Simulation summary

compound  space group  case  functional  near-Fermi-level density of states (DOS, window half-width ≈ 0.4 eV) [states/eV per atom]
MgRh4Al3  #123  -  r²SCAN+SOC  0.173
Rh2CuAl  #123  -  BEEF-vdW  0.839
NbMo5W  #6  -  optB88-vdW  0.568
Ca2IrCuN  P4/mmm  neutral Cu interstitial, 30-atom cell  BEEF-vdW  0.363